| compound | space group | experimental value | functional | shear modulus [GPa] | Young's modulus [GPa] | Poisson ratio | density [g/cm³] | hydrostatic bulk modulus [GPa] | universal anisotropy index |
|---|---|---|---|---|---|---|---|---|---|
| orthorhombic Sc-Co-Pt compound Sc6Co5Pt | Cmmm | - | r2SCAN meta-GGA | 66.0 | 165 | 0.25 | 6.59 | 108 | 0.01 |
| rhombohedral sodium cerium bromide (Na2CeBr6) | R-3 | - | r2SCAN+rVV10 | 6.9 | 17.5 | 0.28 | 3.88 | 12.8 | 0.75 |
| Ho3Os | Pnma | - | r2SCAN meta-GGA | 32.8 | 85.2 | 0.30 | 11 | 70.9 | 0.26 |
| orthorhombic Sr-Ca-Bi compound Sr3Ca4Bi4 | Immm | - | r2SCAN+rVV10 | 18.4 | 46.6 | 0.27 | 5.34 | 33.1 | 0.49 |
| monoclinic Sr-Ni-Sn compound Sr3Ni2Sn4 | C2/m | - | r2SCAN meta-GGA | 26.2 | 67.0 | 0.28 | 5.96 | 49.0 | 0.61 |
| triclinic Ba2Co2Ge2C | P-1 | - | r2SCAN meta-GGA | 27.9 | 71.5 | 0.28 | 6.02 | 50.5 | 1.1 |
| tetragonal La-Mg-Ni-Sn compound La2MgNi3Sn4 | P-4m2 | - | r2SCAN meta-GGA | 39.9 | 104 | 0.30 | 7.34 | 86.7 | 0.32 |
| orthorhombic Ag-Zn-Al compound AgZnAl | Imm2 | - | r2SCAN meta-GGA | 35.9 | 95.6 | 0.33 | 7.03 | 91.4 | 3.9 |
| trigonal SrPtAsO6 | P312 | - | r2SCAN meta-GGA | 40.2 | 108 | 0.34 | 6.27 | 106 | 2.5 |
| tetragonal Ti-Pd-Au compound Ti2Pd3Au | P4mm | - | r2SCAN meta-GGA | 56.6 | 154 | 0.36 | 10.9 | 179 | 2.4 |
| triclinic barium molybdenum nitride (Ba2MoN3) | P-1 | - | r2SCAN meta-GGA | 32.0 | 84.4 | 0.32 | 5.84 | 76.6 | 0.59 |
| orthorhombic mercury cadmium sulfide (HgCd3S4) | Pmn2_1 | - | r2SCAN+rVV10 | 15.1 | 42.0 | 0.39 | 5.49 | 62.5 | 0.23 |
| tetragonal La-Ni-Sn compound LaNi4Sn2 | I4/mcm | - | r2SCAN meta-GGA | 37.2 | 102 | 0.37 | 8.66 | 127 | 1.8 |
| triclinic CsGd(CO3)2 | P-1 | - | r2SCAN meta-GGA | 23.4 | 60.7 | 0.30 | 4.77 | 48.8 | 0.77 |
| rhombohedral zinc manganese chromium oxide (ZnMnCr2O6) | R3 | - | r2SCAN+U | 103 | 266 | 0.30 | 5.45 | 218 | 0.04 |
| SrFe2C2 | I4/mmm | - | r2SCAN meta-GGA | 68.3 | 168 | 0.23 | 5.71 | 102 | 1.8 |
| orthorhombic scandium vanadium arsenide (ScVAs) | Pnma | - | r2SCAN meta-GGA | 81.1 | 197 | 0.22 | 5.70 | 115 | 0.61 |
| tetragonal Pd2OF2 | I4_1/amd | - | r2SCAN meta-GGA | 10.8 | 30.3 | 0.40 | 4.72 | 52.7 | 8.4 |
| orthorhombic Ba-Ir-Al compound BaIr2Al3 | Cmcm | - | r2SCAN meta-GGA | 52.9 | 137 | 0.30 | 8.46 | 108 | 0.92 |
| cubic U-Co compound UCo | I2_13 | density = 15.37 g/cm³ (body-centered cubic) | r2SCAN meta-GGA | 71.5 | 193 | 0.35 | 16.1 | 211 | 1.5 |
| triclinic C9H12ClN | P-1 | - | r2SCAN+rVV10 | 4.8 | 12.8 | 0.33 | 1.29 | 12.2 | 2.4 |
| cubic Mn-Co-Rh-Ga compound MnCoRhGa | F-43m | - | r2SCAN meta-GGA | 82.8 | 214 | 0.29 | 9.14 | 169 | 1.3 |
| tetragonal Fe-Ir-Al compound FeIr4Al5 | P4/mmm | - | r2SCAN meta-GGA | 147 | 367 | 0.25 | 12.3 | 243 | 0.00 |
| Tb4SiBr6 | Pbam | - | r2SCAN+rVV10 | 11.6 | 29.3 | 0.27 | 5.18 | 20.4 | 3.1 |
| rhombohedral Y-Mg-Pd-Zn compound YMg2Pd4Zn | R-3m | - | r2SCAN meta-GGA | 17.4 | 49.2 | 0.42 | 7.73 | 99.4 | 7.6 |
| NiMn3O8 | R-3m | - | r2SCAN+U+rVV10 | 53.2 | 131 | 0.23 | 4.73 | 46.3 | 12 |
| orthorhombic cesium lithium iron sulfide (CsLiFeS2) | Cmme | - | r2SCAN meta-GGA | 20.3 | 50.0 | 0.23 | 3.69 | 30.8 | 0.20 |
| orthorhombic Y-Zn-Ga compound YZn6Ga6 | Immm | - | r2SCAN meta-GGA | 15.3 | 43.0 | 0.41 | 6.91 | 75.5 | 3.0 |
| orthorhombic bismuth copper sulfide (BiCu2S3) | Fdd2 | - | r2SCAN meta-GGA | 12.3 | 34.3 | 0.40 | 5.74 | 50.3 | 2.1 |
| trigonal BaAl2Si2O8 | P-3 | BaAl2Si2O8 (celsian, C2/c): Young's modulus = 100 GPa (ceramic), Poisson's ratio = 0.32 (298 K); BaAl2Si2O8 (celsian, monoclinic, C2/c): density = 3.4 g/cm³ | r2SCAN meta-GGA | 37.9 | 99.6 | 0.31 | 3.28 | 86.5 | 0.74 |
| rhombohedral Ba7Ge(BO3)6 | R-3 | - | r2SCAN meta-GGA | 30.3 | 80.0 | 0.32 | 4.96 | 71.2 | 0.14 |
| La2YSc | C2/m | - | r2SCAN meta-GGA | 21.1 | 52.2 | 0.24 | 5.28 | 32.9 | 1.9 |